Calculations on the initial uptake of tricarbonyl(trimethylenemethane)ruthenium with no inhibitor on clean Cu(100) surface versus an a-SiO2 surface with 4.1 OH groups per nm² (partial pressure of the precursor: 10 Pa) with transition-state theory on r2SCAN+rVV10 (no better than guessing on published processes) (remark: this method missed its lab check on sticking probabilities; first steps on ideal surfaces, not a film's selectivity; one patch of a glass that a learned potential made; the reference surface relaxed to a lower form; the slab has a lower form; this approach missed its lab check on selectivity; uptake on Cu(100) may be too high) yield a log10 of the uptake selectivity for Cu(100) over SiO2 (ratio of rates) at 150 °C of 7.6. With rev-vdW-DF2//r2SCAN+rVV10, we obtain for the reaction [C6H5O]* + MoCl5 → Cl* + [C6H5O]MoCl4 at a full inhibitor layer of phenol (bound by phenol → C6H5O* + ½ H2; 5.6 per nm²) on bare TiN(100) (1.78 nm² cell) (remark: not checked against measurements; from a constrained structure, not a true saddle) an E_TS relative to the separated reactants of 5.29 eV. With transition-state theory on rev-vdW-DF2//r2SCAN+rVV10, we obtain for the reaction MoF6 → MoF5* + F* at a full inhibitor layer of aniline (bound by aniline → C6H6N* + ½ H2; 2.7 per nm²) on bare tungsten(110) (A = 1.48 nm², P = 10 Pa) (remark: not checked against measurements; from a constrained structure, not a true saddle; with estimated vibrations) an Arrhenius activation energy of the reaction from the adsorbed state at 400 °C of 0.38 eV, a decadic logarithm of the rate coefficient in s⁻¹ for reaction out of the adsorbed state at 400 °C of 10.4, a log10 k_r (reverse reaction, k_r in s⁻¹) at 400 °C of 9.4 and a base-10 logarithm of the per-site forward rate in s⁻¹ at 400 °C, assuming no reverse reaction of 4.1. Calculations on methoxo(methyl)bis(methylcyclopentadienyl)hafnium adsorbed on bare platinum(111) (A = 1.07 nm² per cell) with optB88-vdW//r2SCAN+rVV10 (remark: not checked against measurements; its electronic state is in doubt) yield a ΔE_ads for the molecularly adsorbed state (negative = stable) of -1.90 eV. Calculations on the reaction O-[C3H9Si]* + Ru(EtCp)2 → O-Ru(EtCp)* + [C3H9Si]EtCp (Ru(EtCp)2 = bis(ethylcyclopentadienyl)ruthenium) at a full inhibitor layer of (dimethylamino)trimethylsilane (bound by SiMe3(NMe2) + H* → SiC3H9* + C2H7N; 2.5 per nm²) on amorphous Si2N2O surface model with NH2, OH and NH groups at respective areal densities of 1.7, 3.4 and 3.4 nm⁻² (A = 1.18 nm², P = 10 Pa) with transition-state theory on HSE06-D3(BJ)//r2SCAN+rVV10 (remark: not checked against measurements; from a constrained structure, not a true saddle; its edge-sharing tetrahedra may be unusually reactive; one patch of a glass that a learned potential made; the final products' energy is unknown; the slab has a lower form; with estimated vibrations) yield a log10 of the net rate per site in s⁻¹ at 150 °C, ignoring competing reactions of -60.4, a log10 of the net rate per site in s⁻¹ at 250 °C, ignoring competing reactions of -49.1 and a log10 of the net rate per site in s⁻¹ at 350 °C, ignoring competing reactions of -41.5. With transition-state theory on optB88-vdW//r2SCAN+rVV10, we obtain for bis(cyclopentadienyl)nickel adsorbed on a full inhibitor layer of aniline (bound by aniline → C6H6N* + ½ H2; 5.4 per nm²) on bare copper(111) (A = 1.48 nm² per cell) (remark: not checked against measurements; with estimated vibrations) a 150 °C rate constant for desorption as the intact molecule, as log10(k/s⁻¹) of 11.6 and a 250 °C rate constant for desorption as the intact molecule, as log10(k/s⁻¹) of 12.6. With r2SCAN+rVV10, we obtain for the reaction Mo(NMe2)3* + H2 → MoH(NMe2)2* + HNMe2 on amorphous MoO3 with 4.1 OH per nm² (a model of molybdenum's native oxide), carrying the product of O-H* + Mo(NMe2)4 → O-Mo(NMe2)3* + HNMe2 (A = 1.46 nm² per cell) (remark: not checked against measurements; one patch of a glass that a learned potential made; the precursor's own reaction is doubtful) a reaction energy from the separated reactants to the adsorbed products of -0.04 eV. Calculations on the reaction RuO3(OH)* + H2 → RuHO2(OH)2* on disordered RuO2 layer on Ru(0001), with 3.8 OH per nm² (a model of ruthenium's native oxide), carrying the product of O-H* + RuO4 → O-RuO3(OH)* (A = 1.57 nm², P = 10 Pa) with transition-state theory on rev-vdW-DF2//r2SCAN+rVV10 (remark: not checked against measurements; its electronic state is in doubt; one patch of a glass that a learned potential made; the product can fall back, so it assumes a further step that takes 1 s; the reference surface relaxed to a lower form; the surface rearranged as it relaxed; with estimated vibrations) yield a log10 of the net rate per site in s⁻¹ at 150 °C, ignoring competing reactions of -9.8, a log10 of the net rate per site in s⁻¹ at 250 °C, ignoring competing reactions of -9.5, a log10 of the net rate per site in s⁻¹ at 350 °C, ignoring competing reactions of -9.6 and a log10 of the net rate per site in s⁻¹ at 450 °C, ignoring competing reactions of -9.7. Calculations on Co(CO)3(NO) adsorbed on a full inhibitor layer of (dimethylamino)trimethylsilane (bound by SiMe3(NMe2) → SiC5H14N* + ½ H2; 1.9 per nm²), less one molecule per cell, on bare Ru(0001) (1.57 nm² cell, gas at 10 Pa) with transition-state theory on optB88-vdW//r2SCAN+rVV10 (remark: not checked against measurements; with estimated vibrations) yield a common logarithm of the fraction of sites occupied by the intact molecule at equilibrium at 250 °C, disregarding reactions of 0.0. With transition-state theory on optB88-vdW//r2SCAN+rVV10, we obtain for tetrakis(dimethylamido)hafnium adsorbed on a full inhibitor layer of bis(dimethylamino)dimethylsilane (bound by SiMe2(NMe2)2 + H* → SiC4H12N* + C2H7N; 2.8 per nm²), less one molecule per cell, on wurtzite-structure (B4) CoO(0001) with 5.7 bridging OH per nm², standing in for the native oxide of cobalt (A = 1.40 nm² per cell) (remark: not checked against measurements; this method nearly closes the oxide's gap; with estimated vibrations) an Arrhenius activation energy for molecular desorption (250 °C) of 0.96 eV, a 150 °C rate constant for desorption as the intact molecule, as log10(k/s⁻¹) of 7.7, a 250 °C rate constant for desorption as the intact molecule, as log10(k/s⁻¹) of 9.9 and a 350 °C rate constant for desorption as the intact molecule, as log10(k/s⁻¹) of 11.4. Calculations on the reaction O-[C3H9Si]* + Hf(OiPr)4 → O-Hf(OiPr)3* + [C3H9Si]OiPr (Hf(OiPr)4 = tetraisopropoxohafnium) at a full inhibitor layer of (dimethylamino)trimethylsilane (bound by SiMe3(NMe2) + H* → SiC3H9* + C2H7N; 2.5 per nm²), less one molecule per cell, on OH-terminated amorphous HfO2 (6.7 OH nm⁻²) (A = 1.19 nm² per cell) with r2SCAN+rVV10 (remark: not checked against measurements; one patch of a glass that a learned potential made) yield a reaction energy from the separated reactants to the adsorbed products of -1.96 eV and a reaction energy from the separated reactants to the separated products of -1.20 eV. With transition-state theory on optB88-vdW//r2SCAN+rVV10 (no better than guessing on published processes), we obtain for the initial uptake of RuO4 with no inhibitor on Si(110) capped with one H on every top Si atom, compared with amorphous SiO2 at 4.1 OH per nm² (partial pressure of the precursor: 10 Pa) (remark: r2SCAN+rVV10 missed its lab check on sticking probabilities; first steps on ideal surfaces, not a film's selectivity; one patch of a glass that a learned potential made; the limits are for a further step that takes 1 s or no time; the slab has a lower form; this approach missed its lab check on selectivity; uptake on H-terminated Si(110) may be too low) a lower bound of the common logarithm of the ratio of the uptake rate on H-terminated Si(110) to that on SiO2 at 150 °C of 9.4, a lower bound of the common logarithm of the ratio of the uptake rate on H-terminated Si(110) to that on SiO2 at 250 °C of 7.9, a lower bound of the common logarithm of the ratio of the uptake rate on H-terminated Si(110) to that on SiO2 at 350 °C of 6.9, an upper-bound log10 uptake-rate ratio, Si(110)-H to SiO2, at 150 °C of 21.5, an upper-bound log10 uptake-rate ratio, Si(110)-H to SiO2, at 250 °C of 20.0 and an upper-bound log10 uptake-rate ratio, Si(110)-H to SiO2, at 350 °C of 18.9.